Computed values

tetragonal BeCdSn2As4 [I-4, No. 82], Al replacing Be by r2SCAN+rVV10 with HSE06 band edges (remark: further charges may be stable) -> (+1/0) CTL above the VBM 0.83 eV, (+1/0) CTL below the CBM 0.01 eV
tetragonal ordered BeTe0.5Se0.5 [P-4m2, No. 115], (110) slab, outermost layer half a plane of Be, subsurface TeSe, from the bulk band edges by r2SCAN meta-GGA -> electron affinity 3.79 eV
monoclinic Ag2ZnIn2S5 [Cm, No. 8], Al replacing Zn by DD-RSH-CAM -> (+1/0) CTL above the VBM 1.68 eV, (+1/0) CTL below the CBM 0.02 eV
cubic Ag2Zn2F7 [Fd-3m, No. 227], (100) slab, outermost layer 2 F (out of 5 F), subsurface F by r2SCAN meta-GGA -> electron work function 6.93 eV
monoclinic ordered GeTe0.75Se0.25 [P2/c, No. 13], (010) slab, outermost layer Te, subsurface Se by r2SCAN+rVV10 -> E_surf 0.34 J/m2
monoclinic Au3F8 [P2_1/c, No. 14] by r2SCAN+rVV10 -> nearest-neighbour Au–F distance 1.91 angstrom
CaRu0.75Sn0.25O3 [Pnma, No. 62], disordered solid solution by r2SCAN meta-GGA -> E_mix 15.7 meV per atom, alloy interaction parameter 0.419 eV per shared site, net spin magnetic moment per atom 0.30 Bohr magnetons per atom, density 5.54 g/cm3, unit-cell volume increase over the Vegard value 0.1 %
ZnAl2S4 [Fd-3m], Zn on Al's site, in the growth that favours it most by r2SCAN with HSE06 band edges (remark: further charges may be stable) -> E_form at the VBM (q = 0) 1.69 eV, E_form at the VBM (q = -1) 2.44 eV
monoclinic HgCd2Se3 [Cc, No. 9], La replacing Hg by HSE06 hybrid DFT -> (+1/0) CTL above the VBM 0.94 eV, (+1/0) CTL below the CBM 0.00 eV
hexagonal niobium diselenide [P-6m2, No. 187] by r2SCAN+rVV10 -> net moment μ_net of the free-standing layer 1 μB per formula unit, layer thickness between outermost atomic planes 3.35 angstrom, single-layer strain on separation from the parent crystal 0.0 %, interlayer d-spacing of the bulk 6.43 angstrom, nearest atom-pair distance across the interlayer gap 3.67 angstrom
AgCd2GaSe4 [I-42m], Mg on Ga's site by r2SCAN+rVV10 with HSE06 band edges (remark: further charges may be stable) -> no. of unpaired e⁻ (charge 0) 1, no. of unpaired e⁻ (charge -1) 0.00
monoclinic Mg(VO)2(PO4)2 [P2_1/c, No. 14], (011) slab, outermost layer O, subsurface half a plane of Mg and VO by r2SCAN+U -> average surface formation energy 0.94 J/m2, filled surface-state level above Ev 0.42 eV, E_CBM − ESS (lowest unoccupied surface state) 0.34 eV, mean surface stress (fxx + fyy)/2 (tension positive) -0.3 N/m
orthorhombic Y2TeSe2 [Immm, No. 71], F replacing Te, under the most favorable growth conditions for the defect by r2SCAN+rVV10 with HSE06 band edges -> E_form at the VBM (q = +1) 0.10 eV, E_form at the VBM (q = 0) 2.21 eV
sodium cyanide phase III, (111) slab, outermost layer C, subsurface Na by r2SCAN meta-GGA -> E_surf 0.23 J/m2
YHfRu2 [P4/mmm], (001) surface, ending in half a plane of Y over Ru by r2SCAN meta-GGA -> E_surf 2.06 J/m2
rhombohedral niobium sesquioxide [R-3, No. 148], (21-34) slab, outermost layer Nb2O3, subsurface Nb2O3 by r2SCAN meta-GGA -> direction-averaged surface stress (tensile positive) 2.0 N/m
orthorhombic ordered Ba0.5Ca0.5O [Pnma, No. 62], (001) slab, outermost layer O, subsurface Ca by r2SCAN meta-GGA -> E_surf 1.07 J/m2
Mn2CoSn [Imm2], dilute Y solute by r2SCAN meta-GGA (remark: it replaces Co; with a chemical potential of -0.48 eV for the replaced atom) -> dissolution energy from the elemental solute 0.29 eV
monoclinic Li4Sr3Si2N6 [C2/m, No. 12], (110) slab, outermost layer half a plane of Sr, subsurface N, from the bulk band edges by HSE06 hybrid DFT -> electron affinity -0.97 eV
cubic Nb3Al2C [P4_132, No. 213], (100) slab, outermost layer half a plane of NbC, subsurface Al by r2SCAN meta-GGA -> E_surf 2.68 J/m2
orthorhombic MgPd2 [Pnma, No. 62], neutral Pd vacancy, 4c site (0.16, 0.25, 0.43), under Pd-rich conditions by r2SCAN meta-GGA -> E_f 1.25 eV
orthorhombic CsYCdSe3 [Cmcm, No. 63], N replacing Se, 4c position, (x, y, z) = (0, 0.94, 0.25) by r2SCAN+rVV10 with HSE06 band edges (remark: further charges may be stable) -> (0/-1) CTL above the VBM 0.57 eV, (0/-1) CTL below the CBM 2.56 eV
rhombohedral InGeTe3 [R-3, No. 148], O replacing Te, under the most favorable growth conditions for the defect by r2SCAN+rVV10 with HSE06 band edges -> E_form at the VBM (q = +2) 2.42 eV, E_form at the VBM (q = 0) 1.56 eV, E_form at the VBM (q = -1) 2.94 eV, E_form at the VBM (q = -2) 3.82 eV
orthorhombic Y2Zn3Ge [Fmmm, No. 69], (001) slab, outermost layer half a plane of Y, subsurface ZnGe by r2SCAN meta-GGA -> direction-averaged surface stress (tensile positive) 1.1 N/m
kyawthuite (bismuth antimonate), (100) slab, outermost layer half a plane of Bi, subsurface O, from the bulk band edges by r2SCAN meta-GGA -> ionization potential (IP) 5.61 eV
tetragonal La6SnBi [P4/mmm, No. 123], (101) slab, outermost layer half a plane of LaBi, subsurface 2 La by r2SCAN meta-GGA -> electron work function 2.93 eV
hexagonal lanthanum(III) oxide, complex of Ge replacing La and Ge replacing La by HSE06 hybrid DFT -> metastable (+2/+1) CTL above the VBM 3.56 eV, metastable (+2/+1) CTL below the CBM 1.75 eV, metastable (+1/0) CTL above the VBM 2.40 eV, metastable (+1/0) CTL below the CBM 2.91 eV, metastable (0/-1) CTL above the VBM 4.44 eV, metastable (0/-1) CTL below the CBM 0.87 eV
TlNb2PS10 [Pc] by r2SCAN+rVV10 -> enthalpy of formation -0.72 eV atom⁻¹
GeTe2 [C2/c], (110) surface, ending in Te over Te and 2 Ge by r2SCAN+rVV10 -> E_surf 0.16 J/m2
ThTi2O6 [C2/c], (31-1) surface, ending in 2 O over O by r2SCAN meta-GGA -> filled surface-state level above Ev 0.13 eV, direction-averaged surface stress (tensile positive) 2.1 N/m
Pd5In3 [Pbam], (201) surface, ending in Pd2In over PdIn by r2SCAN meta-GGA -> E_surf 1.11 J/m2
trigonal Bi2Sn2S5 [P-3m1, No. 164] by r2SCAN+rVV10 -> average volume per atom 25.3 A^3/atom